Calculated properties

amorphous Si94La6 oxide
functional: r2SCAN+rVV10
remark: a learned potential made the glass
gravimetric density: 2.410 g/cm³
Young modulus: 63.8 GPa
cation coordination number (mean): 4.06
average bond length: 1.672 Å
per-atom formation energy: -3.01 eV per atom

a-Ge<sub>35</sub>As<sub>24</sub>Se<sub>41</sub>
functional: r2SCAN+D3
remark: a learned potential made the glass
ΔE<sub>form</sub>: -0.0565 eV per atom

amorphous Fe<sub>42</sub>Co<sub>34</sub>B<sub>24</sub> alloy
functional: DFT-r2SCAN
remark: a learned potential made the glass
gravimetric density: 7.700 g/cm³
⟨CN⟩: 12.2
average bond length: 2.428 Å
per-atom formation energy: -0.0127 eV per atom

a-Ga<sub>16</sub>Ge<sub>32</sub>Se<sub>52</sub>
functional: DFT-r2SCAN
remark: a learned potential made the glass
static k value: 17.4

a-Ga<sub>18</sub>Sb<sub>32</sub>Te<sub>50</sub>
functional: r2SCAN with HSE06's shift
remark: a learned potential made the glass; this method failed a lab check: Tauc gap, between like materials
calculated Tauc gap energy E<sub>T</sub>: 0.724 eV

a-Hf<sub>0.62</sub>Lu<sub>0.38</sub>O<sub>0.724</sub>N<sub>0.724</sub>
functional: r2SCAN+rVV10
remark: a learned potential made the glass
gravimetric density: 9.889 g/cm³
Young modulus: 151 GPa
cation coordination number (mean): 5.67
average bond length: 2.184 Å
per-atom formation energy: -2.71 eV per atom

amorphous Ga55Zn17Mg15Sn13 oxide
functional: r2SCAN with HSE06's shift
remark: a learned potential made the glass
refractive index (633 nm): 1.904

amorphous 88.3SiO<sub>2</sub>·7.3Al<sub>2</sub>O<sub>3</sub>·4.5Y<sub>2</sub>O<sub>3</sub>
functional: r2SCAN+rVV10
remark: a learned potential made the glass
gravimetric density: 2.536 g/cm³
Young modulus: 68.4 GPa
cation coordination number (mean): 4.14
average bond length: 1.716 Å
per-atom formation energy: -3.05 eV per atom

amorphous 61.3Al<sub>2</sub>O<sub>3</sub>·29ZrO<sub>2</sub>·9.7SiO<sub>2</sub>
functional: r2SCAN with HSE06's shift
remark: a learned potential made the glass
calculated Tauc gap energy E<sub>T</sub>: 5.68 eV
refractive index (633 nm): 1.783

amorphous 82.2SiO<sub>2</sub>·11.1Li<sub>2</sub>O·6.7CaO
functional: r2SCAN+rVV10
remark: a learned potential made the glass
gravimetric density: 2.309 g/cm³
Young modulus: 62.1 GPa
cation coordination number (mean): 4.01
average bond length: 1.752 Å
per-atom formation energy: -2.92 eV per atom

amorphous C60H40 at 1.737 g/cm³
functional: r2SCAN+rVV10
remark: a learned potential made the glass
Young modulus: 101 GPa
⟨CN⟩: 3.27
average bond length: 1.448 Å
per-atom formation energy: 0.161 eV per atom
p: 4.8 GPa

amorphous 70.1HfO<sub>2</sub>·23.4Nb<sub>2</sub>O<sub>5</sub>·6.5Y<sub>2</sub>O<sub>3</sub>
functional: r2SCAN+rVV10
remark: a learned potential made the glass
gravimetric density: 7.085 g/cm³
Young modulus: 127 GPa
cation coordination number (mean): 6.15
average bond length: 2.087 Å
per-atom formation energy: -3.41 eV per atom

a-Ge<sub>20</sub>As<sub>30</sub>Se<sub>50</sub>
functional: r2SCAN with HSE06's shift
remark: a learned potential made the glass
refractive index (1550 nm): 2.877

amorphous 78SiO<sub>2</sub>·22B<sub>2</sub>O<sub>3</sub>
functional: r2SCAN+rVV10
remark: a learned potential made the glass
gravimetric density: 2.083 g/cm³
Young modulus: 44.2 GPa
cation coordination number (mean): 3.63
average bond length: 1.545 Å
per-atom formation energy: -2.82 eV per atom

a-Si<sub>10</sub>B<sub>20</sub>N<sub>30</sub>H<sub>40</sub> (at.%, ρ = 2.261 g/cm³)
functional: DFT-r2SCAN
remark: a learned potential made the glass
static k value: 6.93

amorphous 75.8MgO·24.2Al<sub>2</sub>O<sub>3</sub>
functional: a learned potential
specific mass: 2.920 g/cm³
number density of atoms: 86.79 atoms/nm³
mean coordination number (CN) of cations: 4.591

amorphous Si67Zr17Y16 oxide
functional: r2SCAN+rVV10
remark: a learned potential made the glass
gravimetric density: 3.359 g/cm³
Young modulus: 86.5 GPa
cation coordination number (mean): 4.79
average bond length: 1.888 Å
per-atom formation energy: -3.21 eV per atom

a-Ge<sub>24</sub>Se<sub>76</sub>
functional: r2SCAN with HSE06's shift
remark: a learned potential made the glass; this method failed a lab check: Tauc gap, between like materials
calculated Tauc gap energy E<sub>T</sub>: 1.88 eV

amorphous Ge11As6Se74S9
functional: r2SCAN+rVV10
remark: a learned potential made the glass
gravimetric density: 4.035 g/cm³
Young modulus: 12.5 GPa
⟨CN⟩: 2.28
average bond length: 2.355 Å
per-atom formation energy: -0.0322 eV per atom

amorphous P15Ge5Te45S35
functional: r2SCAN with HSE06's shift
remark: a learned potential made the glass; this method failed a lab check: Tauc gap, between like materials
calculated Tauc gap energy E<sub>T</sub>: 0.956 eV

amorphous Si79B21 oxynitride with 43% N
functional: r2SCAN with HSE06's shift
remark: a learned potential made the glass
calculated Tauc gap energy E<sub>T</sub>: 5.27 eV
refractive index (633 nm): 1.693

a-Ga<sub>15</sub>Ge<sub>34</sub>S<sub>51</sub>
functional: DFT-HSE06
remark: a learned potential made the glass
calculated E<sub>g</sub> excluding tail states: 2.16 eV

a-Ge<sub>16</sub>Sb<sub>9</sub>Te<sub>16</sub>Se<sub>59</sub>
functional: DFT-r2SCAN
remark: a learned potential made the glass
static k value: 13.8

a-SiO<sub>0.938</sub>N<sub>0.708</sub>
functional: r2SCAN with HSE06's shift
remark: a learned potential made the glass
calculated Tauc gap energy E<sub>T</sub>: 5.22 eV
refractive index (633 nm): 1.717

amorphous Fe<sub>78</sub>Ta<sub>10</sub>P<sub>12</sub> alloy
functional: DFT-r2SCAN
remark: a learned potential made the glass
gravimetric density: 8.688 g/cm³
⟨CN⟩: 12.4
average bond length: 2.607 Å
per-atom formation energy: -0.0318 eV per atom

a-Ge<sub>18</sub>Si<sub>6</sub>Se<sub>76</sub>
functional: DFT-HSE06
remark: a learned potential made the glass
calculated E<sub>g</sub> excluding tail states: 2.45 eV

amorphous P5Se68S27
functional: r2SCAN+rVV10
remark: a learned potential made the glass
gravimetric density: 3.504 g/cm³
Young modulus: 10.9 GPa
⟨CN⟩: 2.04
average bond length: 2.268 Å
per-atom formation energy: 0.0777 eV per atom

a-Ta<sub>0.45</sub>Si<sub>0.35</sub>Y<sub>0.2</sub>O<sub>1.062</sub>N<sub>0.708</sub>
functional: DFT-HSE06
remark: a learned potential made the glass
calculated electronic band gap taking tail states into account: 3.56 eV

amorphous As26Ge20Te49Se5
functional: r2SCAN with HSE06's shift
remark: a learned potential made the glass; this method failed a lab check: Tauc gap, between like materials
calculated Tauc gap energy E<sub>T</sub>: 0.690 eV

amorphous 71.1SiO<sub>2</sub>·11.1Al<sub>2</sub>O<sub>3</sub>·17.8GeO<sub>2</sub>
functional: r2SCAN+rVV10
remark: a learned potential made the glass
gravimetric density: 2.547 g/cm³
Young modulus: 68.9 GPa
cation coordination number (mean): 4.03
average bond length: 1.666 Å
per-atom formation energy: -2.78 eV per atom

amorphous 88.9SiO<sub>2</sub>·11.1P<sub>2</sub>O<sub>5</sub>
functional: r2SCAN with HSE06's shift
remark: a learned potential made the glass
calculated Tauc gap energy E<sub>T</sub>: 7.84 eV
refractive index (633 nm): 1.473

amorphous Zn54Ge21W20Sn5 oxide
functional: r2SCAN+rVV10
remark: a learned potential made the glass
gravimetric density: 5.530 g/cm³
Young modulus: 66.1 GPa
cation coordination number (mean): 4.51
average bond length: 1.912 Å
per-atom formation energy: -1.83 eV per atom